Calculated properties

With r2SCAN+rVV10, we obtain for HgF (I4/mmm) an electron effective mass of 0.39 mₑ. Calculations on Ag6AtCl5 (C2/m, monoclinic) with DFT-r2SCAN yield an electron effective mass of 0.24 mₑ. With DFT-r2SCAN, we obtain for NaMgCuH4 (P21/m, monoclinic) an electron effective mass of 0.57 mₑ. With DFT-r2SCAN, we obtain for TlPrMo2O8 (P4/nnc, tetragonal) an electron effective mass of 1.60 mₑ. With r2SCAN+rVV10, we obtain for C26H31NO4 (P1, triclinic) an electron effective mass of 9.20 mₑ. Calculations on Ba(SeH)I (C2/m, monoclinic) with r2SCAN+rVV10 yield an electron effective mass of 0.93 mₑ. Calculations on C14H11N3S (C2, monoclinic) with r2SCAN+rVV10 yield an electron effective mass of 5.20 mₑ. With DFT-r2SCAN, we obtain for RbDy2CuS4 (Cmcm, orthorhombic) an electron effective mass of 0.64 mₑ. Calculations on Ba2Zr6BCl17 (I4/m, tetragonal) with r2SCAN+rVV10 yield an electron effective mass of 4.00 mₑ. Calculations on YZr5O12 (P1, triclinic) with DFT-r2SCAN yield an electron effective mass of 5.70 mₑ. Calculations on MgZn2O3 (Immm, orthorhombic) with DFT-r2SCAN yield an electron effective mass of 0.27 mₑ. Calculations on MnAs2Te4 (C2/m, monoclinic) with r2SCAN+rVV10 yield an electron effective mass of 0.31 mₑ.